Computed values

CuNi3Ti2 (space group P-3m1, trigonal), (11-20)-oriented surface, 8.3 Å thick film by DFT-LDA -> vacuum work function 4.38 eV